HNMe2 adsorbed on β-Si3N4(0001) with 6.0 NH2 and 6.0 NH per nm² (intact molecule, surface coverage 0.67 nm^-2) was studied in rev-vdW-DF2//r2SCAN+rVV10 (remark: not checked against measurements), where its ΔE_ads (negative means binding) equals -0.35 eV.

Within HSE06, Fe_W point defect in suspended monolayer 2H-WS2 (remark: may be a broken-symmetry spin state; such sites, shapes and spins missed their lab check) is found to have a spin magnetic moment per supercell, charge state +1 of 1 Bohr magnetons and a spin magnetic moment per supercell, charge state 0 of 2 Bohr magnetons.

A Cl atom (bonded to Al of the surface; Cl-surface Al 2.13 Å) of the adsorbed product of the step HfCl3* → HfCl2* + Cl* (earlier: HfCl4 dissociates at its bond to Cl) on bare (0001) surface of α-Al2O3 (surface coverage 0.73 nm⁻²) was studied in PBEsol ΔSCF on r2SCAN+rVV10 geometries (remark: its lab check passed, but had no case like this; the product may have lower forms), where its Cl 2p3/2 XPS peak position on a binding-energy scale zeroed at the adsorbate-free surface's vacuum level and calibrated with one measured line equals 203.18 eV.

Within a collision-limit estimate on ωB97M(2)//PBE0-D3(BJ), the gas-phase reaction In(C5Me5) → In + C5Me5 (remark: not checked against measurements; spin-orbit coupling is treated only roughly) is found to have a log10 of an upper bound on the high-pressure rate constant in s⁻¹ at 200 °C of -14.0, a log10 of an upper bound on the high-pressure rate constant in s⁻¹ at 300 °C of -8.5 and a log10 of an upper bound on the high-pressure rate constant in s⁻¹ at 400 °C of -4.6.

wurtzite AlN with La replacing Al at the 180° domain wall on (11-20) (one defect of charge 0 per 107 Å² of armchair inversion boundary) was studied in PBEsol on r2SCAN+rVV10 geometries (remark: not checked against measurements), where its magnitude of ΔE between the domains on either side of the wall equals 0.000 eV.

Mo(C6H6)2 on O-precovered Ru(0001) (quarter monolayer, hcp hollows, 2×2 periodicity) (coverage 0.99 per nm², reacted: split into MoC6H6 (on O and Ru) and C6H6 (unbound), 6 Mo-C bonds opened) was studied in rev-vdW-DF2 (remark: not checked against measurements; other products may be lower), where its adsorption energy of the reacted state relative to the gas-phase molecule (negative if exothermic) equals -2.55 eV.

H at a vacancy trap on the Mo sublattice of hexagonal MoP (P-6m2, #187) was studied in r2SCAN (remark: not checked against measurements), where its base-10 logarithm of the number of vacancies per host atom needed to bind half of the hydrogen atoms at 100 °C equals -7.7, its base-10 logarithm of the number of vacancies per host atom needed to bind half of the hydrogen atoms at 400 °C equals -4.6 and its base-10 logarithm of the number of vacancies per host atom needed to bind half of the hydrogen atoms at 800 °C equals -3.2.

H atom transfer from adsorbed SiH3N(CH3)2 to the Si-terminated NbSi2(10-12) surface, leaving SiH2N(CH3)2* was studied in optB88-vdW//rev-vdW-DF2 (remark: not checked against measurements), where its reaction energy relative to isolated adsorbed species, without coadsorbate interactions equals -0.55 eV.

wurtzite AlN co-doped with Be (16.7% of cation sites) and Si (16.7% of cation sites) (0 GPa, Al32Be8Si8N48 quasirandom supercell, single configuration) was studied in PBEsol (remark: not checked against measurements), where its unit-cell edge length a equals 3.045 Å and its cell parameter c equals 4.879 Å.

Within a mean-field microkinetic model on r2SCAN+rVV10//rev-vdW-DF2 (worse than guessing on published processes), two-step (AB) thermal ALD of Ir on single-crystal Ir(111), A = IrCl3, B = CH3CH(CH3)OH (doses: 10 Pa for 2 s then 100 Pa for 10 s, with 5 s purges) (remark: this model missed its lab check; unlimited, CVD-like growth from an endless supply of gas) is found to have a net number of Ir atoms deposited per unit area per cycle at 300 °C of 1.9 atoms/nm².

a layer of Cl adatoms on tetragonal MoSi2(110) with Mo/Si termination (supercell area of 1.25 nm²) was studied in rev-vdW-DF2 (remark: not checked against measurements), where its average formation energy per adsorbate at a coverage of 0.8 nm⁻², relative to gas-phase Cl2 equals -2.31 eV, its average formation energy per adsorbate at a coverage of 3.2 nm⁻², relative to gas-phase Cl2 equals -2.19 eV, its average formation energy per adsorbate at a coverage of 5.6 nm⁻², relative to gas-phase Cl2 equals -2.10 eV, its average formation energy per adsorbate at a coverage of 7.2 nm⁻², relative to gas-phase Cl2 equals -1.96 eV, its average formation energy per adsorbate at a coverage of 8.8 nm⁻², relative to gas-phase Cl2 equals -1.85 eV and its average formation energy per adsorbate at a coverage of 9.6 nm⁻², relative to gas-phase Cl2 equals -1.79 eV.

Within ωB97X-D3(BJ), gaseous MoSCl2⁻ (quartet, anion of: dichlorosulfidomolybdenum) is found to have a Hirshfeld partial charge on molybdenum of 0.29 e, a Hirshfeld partial charge on sulfur of -0.54 e, a Hirshfeld charge q(Cl) per atom of -0.37 e, a Mo Hirshfeld spin population of 2.69, a S Hirshfeld spin population of 0.12 and a Hirshfeld spin density on each chlorine atom of 0.10.

Within ωB97X-D3(BJ), gaseous MoMeF4⁺ (singlet, cation of: tetrafluoro(methyl)molybdenum) (remark: a ground state's spin is unsure) is found to have a Hirshfeld partial charge on molybdenum of 1.24 e, a net Hirshfeld charge on the Me ligand of 0.17 e, a minimum Hirshfeld charge on a single F atom of -0.11 e and a highest Hirshfeld charge on any F atom of -0.10 e.

The reaction [O]* + Mo(NtBu)2(NMe2)2 → NMe2* + [O]Mo(NtBu)2(NMe2) (Mo(NtBu)2(NMe2)2 = bis(tert-butylimido)bis(dimethylamido)molybdenum) at a full inhibitor layer of acetic acid (bound by AcOH → C2H3O* + O* + ½ H2; 3.9 per nm²) on bare Mo(110) (1.54 nm² cell, gas at 10 Pa) was studied in transition-state theory on optB88-vdW//r2SCAN+rVV10 (remark: not checked against measurements; no saddle was found; the products lie above the transition state; with estimated vibrations), where its log10(r_net / s⁻¹) per site at 150 °C, competing reactions neglected equals -28.1, its log10(r_net / s⁻¹) per site at 250 °C, competing reactions neglected equals -22.3 and its log10(r_net / s⁻¹) per site at 350 °C, competing reactions neglected equals -18.4.

a single Ru adatom on W(110) with Sb in a quarter of its top layer was studied in PBEsol (remark: the same calculation in r2SCAN+rVV10 missed its lab check on metal adatoms; the adatom is metastable, as it's lower once it enters or rearranges the surface; the adatom is partly embedded, or the surface buckles under it; the added element's arrangement is assumed), where its adsorption energy referenced to the isolated gas-phase atom (negative if bound) equals -6.725 eV.

An H atom (neighbours Ga at 1.65 Å (which has 4 O), Ga at 1.93 Å (4 O); nearest O at 2.42 and 2.64 Å) at an O vacancy holding one H (charge +1; as H on metal; the missing O was bonded to 3 Ga; nearest metals Ga at 1.8 Å, Ga at 2.0 Å, Ga at 2.9 Å, Ga at 3.0 Å and Ga at 3.4 Å) in amorphous Ga2O3 was studied in r2SCAN (remark: such values missed their lab check, which had only other elements; a learned potential made the glass), where its C_Q(²H) equals 0.050 MHz and its asymmetry parameter of the nuclear quadrupole interaction equals 0.57.

Within PBE0-D3(BJ)/SMD//B3LYP-D4 with 12 explicit outer waters, the formation of [Ga(S2O3)(H2O)5]⁺ and H2O from [Ga(H2O)6]³⁺ and S2O3²⁻ in aqueous solution (ligand, in any protonation state: thiosulfate) (remark: the same calculation in ωB97M-V/SMD missed its lab check; the method's mean absolute error on like measurements is 2.2 log units) is found to have a log K for binding at 25 °C of 2.3.

A Ga atom (bonded to 4 O; to 5 O without the defect; 3.68 Å from the defect) at an O vacancy holding one H (charge -1; as H on metal; the missing O was bonded to 3 In and 1 Ga; nearest metals In at 2.2 Å, In at 2.2 Å, Ga at 2.6 Å, In at 2.9 Å and In at 3.0 Å) in a-InGaZnO (In:Ga:Zn = 4:1:1) was studied in r2SCAN (remark: such values missed their lab check; a learned potential made the glass; metals trap two of the electrons, and in HSE06 such forms are almost never as stable as charge +1; includes a lasting rearrangement of the glass), where its NQCC C_Q for Ga-71 equals -14.3 MHz and its asymmetry parameter of the nuclear quadrupole interaction equals 0.48.

Within ωB97M-V//ωB97X-D3(BJ), the gas-phase dissociation SiHMeCl⁻ → SiMeCl + H⁻ (remark: not checked against measurements) is found to have a dissociation energy D_0 of 3.24 eV.

Within ωB97M-V/SMD//B3LYP-D4 with no outer waters, the aqueous equilibrium [Cu(H2O)6]²⁺ + C3H5NO2S²⁻ ⇌ [Cu(C3H5NO2S)(H2O)3] + 3 H2O (ligand, in any protonation state: L-cysteinate) (remark: this method missed its lab check; the method's mean absolute error on like measurements is 8.1 log units) is found to have a log K for binding at 25 °C of 33.7 and a standard reaction free energy ΔG° at 25 °C of -192.4 kJ mol⁻¹.

a (111) SrTiO3/SrSnO3 perovskite SL (P21/c phase, 1/1 cation-layer periodicity, no external stress) was studied in DD-PBE0 on r2SCAN+rVV10 geometries (remark: not checked against measurements), where its theoretical energy gap equals 5.09 eV.

The nearest metal to an H on metal at interstitial H (charge -1) in amorphous ternary oxide containing indium and zinc in a mole ratio of 1 to 2 was studied in r2SCAN ΔSCF (remark: not checked against measurements; a learned potential made the glass; without the cell's charged background, about 0.2 eV higher per unit of positive charge; some sites may ionize in a larger cell; some sites aren't minima in HSE06; some sites include a lasting rearrangement of the glass; most sites probably have a lower form), where its Zn 2p core-level shift (CLS) averaged over 7 Zn sites and referenced to the mean Zn binding energy in the defect-free film equals 0.09 eV, its lowest Zn 2p binding energy shift among 7 Zn sites with respect to the Zn average in the defect-free film equals -0.35 eV and its Zn 2p core-level binding energy shift relative to the Zn average in the defect-free film (maximum over 7 sites where the atom is Zn) equals 0.30 eV.

Within transition-state theory on optB88-vdW//r2SCAN+rVV10 (no better than guessing on published processes), the initial uptake of bis(cyclopentadienyl)dihydridomolybdenum after the inhibitor aniline (100 Pa; a full layer wherever it stays) on bare (100) face of TiN vs. amorphous SiO2 with 4.1 OH per nm² (at 10 Pa precursor) (remark: r2SCAN+rVV10 missed its lab check on sticking probabilities; first steps on ideal surfaces, not a film's selectivity; one patch of a glass that a learned potential made; the slab has a lower form; this approach missed its lab check on selectivity; uptake on SiO2 may be too high; uptake on TiN(100) is rough) is found to have a log₁₀ of the uptake selectivity ratio, TiN(100) over SiO2, at 350 °C of -32.3.

Within r2SCAN+rVV10//rev-vdW-DF2, the surface dissociation step SiH2F* + * → SiH2* + F* on Co/Si-terminated CoSi(100) (remark: the same calculation in rev-vdW-DF2 missed its lab check; the slab's lower magnetic state isn't used) is found to have an E_TS − E_IS, with the adsorbed reactant as initial state of 0.54 eV.